Computed values

crystal  system  functional  remark  log10 of the site-normalised net rate (s⁻¹) at 250 °C, parallel reactions not considered  log10 of the site-normalised net rate (s⁻¹) at 400 °C, parallel reactions not considered  log10 of the site-normalised net rate (s⁻¹) at 550 °C, parallel reactions not considered
bare TaN(100) (cubic, distorted)  reaction MoO2Cl2 → MoOCl2* + O* at a full inhibitor layer of aniline (bound by aniline → C6H6N* + ½ H2; 3.9 per nm²), surface cell area 1.54 nm², p = 10 Pa  transition-state theory on optB88-vdW//r2SCAN+rVV10  not checked against measurements; from a constrained structure, not a true saddle; its electronic state is in doubt; other bonds change too; the adsorbed precursor is ionized, so this holds only at about one per cell; the ideal slab's distortion is peculiar to this cell; with estimated vibrations  4.1  3.3  2.3